BEEF-vdW predicts that the (11-20) surface of CoPt2Ni2 [R3m] (9.2 Å film) has a WF of 4.98 eV.
r2SCAN meta-GGA predicts that YSc3Ni4 [No. 166] has a calculated band gap of 0.00 eV.
HSE12 predicts that A15 Ta3Au has an electronic density of states near the Fermi level (within about 0.4 eV) of 0.786 states/eV per atom.
DFT (PBEsol) gives CrRhNi2 [No. 22] an electronic density of states near the Fermi level (within about 0.4 eV) of 1.238 states/eV per atom and a max. atomic spin moment ms of 1.353 μB.
HSE06 hybrid DFT gives the (11-20) surface of BaCeN2 [P63/mmc] (5.5 Å film) an average distance from each atom to its closest neighbor of 2.279 Å, a distance between the top and bottom atomic planes of the slab of 4.913 Å and a minimum atomic pair distance r_min of 2.150 Å.
r²SCAN+D3(BJ) gives the (0 1 0) face of YHOSe [No. 11] (13.8 Å thin film) a calculated Eg (direct) of 2.911 eV.
RS-DDH gives Ga3BP4 [P-4m2] a calculated maximum bandgap in the neighbourhood of the Fermi energy of 1.333 eV and a calculated HOMO-LUMO energy gap ΔEHL of 1.333 eV.
HSE06 hybrid DFT gives Ti2TaGe6 [C222] an electronic density of states near the Fermi level (within about 0.4 eV) of 0.263 states/eV per atom.
r²SCAN+SOC predicts that neutral interstitial nitrogen in TiNbW2N4 [No. 38] (24-atom supercell) has an electronic density of states near the Fermi level (within about 0.4 eV) of 0.221 states/eV per atom.
r2SCAN meta-GGA predicts that TiRhSi [No. 62] has an E_f of -1.03 eV/atom.
HSE03 predicts that Zr2Se3Te [No. 8] has a calculated Eg (direct) of 0.362 eV.
PBEsol+DMFT predicts that the (11-20) face of Y2NiAs2 [No. 194] (4.0 Å thin film) has a max. long-lived d moment (PM state) of 0.027 μB and an instantaneous d-shell moment (maximum over sites) of 0.951 μB.
r2SCAN meta-GGA gives a neutral bismuth antisite on the copper site in AgCuBiO4 [No. 74] (28-atom supercell) an avg. 1NN radial relaxation around the defect (+ outward, − inward) of 0.342 Å and a maximum host-atom displacement Δr_max of 0.379 Å.
HSE12 predicts that Al substituting for Cd in CsCdBiBr6 [P312] (1 in 6) has a calculated maximum bandgap in the neighbourhood of the Fermi energy of 3.508 eV, a total spin moment per cell of 1 μB and a max. atomic spin moment ms of 0.145 μB.
r2SCAN meta-GGA gives Ca substituting for Mg in SrMg2Rh2 [I4/mmm] (5.56% Ca) an electronic density of states near the Fermi level (within about 0.4 eV) of 0.474 states/eV per atom.
MS-PBEl predicts that Pd2SeTeS2 [No. 1] (remark: doubtful: it includes the strain energy of another functional's geometry) has an alloy formation enthalpy from the P21 parent compounds Pd2SeS3 and Pd2SeTe3 of 24.24 meV/atom.